First-principles data

Within HSE, CGe2Pb3 (No. 119) is found to have an atomic volume of 27 Å³/atom. HfRuRhGa intermetallic (No. 216) was studied in N12, where its atomic volume equals 15 Å³/atom. Hf2S4Te2Zr (No. 156) (at 2 GPa) was studied in rVV10, where its atomic volume equals 24 Å³/atom. lutetium yttrium ruthenium silicide (LuYRu2Si2) (No. 99) was studied in GGA-PBEsol, where its atomic volume equals 18 Å³/atom. Within PET-OMAD-S (machine-learned potential), Cu2HgS2Se2Si (No. 42) is found to have an atomic volume of 20 Å³/atom. SnSTe (I212121) (-2% uniaxial strain along [100]) was studied in r²SCAN, where its atomic volume equals 35 Å³/atom. YRh3Al2 intermetallic (No. 191) was studied in DFT-LDA, where its atomic volume equals 16 Å³/atom. CdHg2SeTe3Zn (No. 8) was studied in GGA-PBEsol, where its atomic volume equals 31 Å³/atom.